Calculated properties

Pt2SnPb intermetallic (space group P-6m2, No. 187) by RPA@r²SCAN => energy relative to the composition-weighted average of PtSn and PtPb in their P63/mmc forms 10.56 meV/atom